| crystal | space group | case | theory | remark | isotropic hyperfine parameter a for ²⁷Al [MHz] | ²⁷Al anisotropic hyperfine constant b (A∥ = a + 2b) [MHz] |
|---|---|---|---|---|---|---|
| wurtzite AlN | P63mc | interstitial H next to interstitial N, charge +1, spin 1/2, about C1 symmetry, nucleus: Al with 4 N at 1.84 to 1.88 Å, 1.86 Å from the atom with the most spin | PBEsol on HSE06 geometries | the isotropic part lacks core polarization | -18.3 | 0.48 |
| theta-Al₂O₃ | - | aluminum–oxygen divacancy (Va_Al–Va_O), charge 0, spin 1/2, on the Al site with 4 O at a mean 1.77 Å and the O site with 3 Al at a mean 1.83 Å, about Cs symmetry, nucleus: Al with 4 O at 1.73 to 1.80 Å, 3.37 Å from the atom with the most spin, mean of 2 alike | PBEsol on HSE06 geometries | the isotropic part lacks core polarization | -2.13 | 0.38 |